Simulation summary

When the gas-phase reaction ZnCpMe → ZnMe + Cp is calculated with a collision-limit estimate on r²SCAN-D4//PBE0-D3(BJ) (remark: not checked against measurements), the log10 of an upper bound on the high-pressure rate constant in s⁻¹ (200 °C) is -12.0, the log10 of an upper bound on the high-pressure rate constant in s⁻¹ (300 °C) is -6.4 and the log10 of an upper bound on the high-pressure rate constant in s⁻¹ (400 °C) is -2.5.